DFT results

CSe2 (space group P42/mnm), at 2 GPa by DFT (LDA) (remark: doubtful) => electron effective mass 0.83 mₑ
SiC (space group P3m1) by DFT-HSE06 => electron effective mass 0.34 mₑ [experiment: SiC (phase not stated): electron mass = 0.6 m_e (mean value)]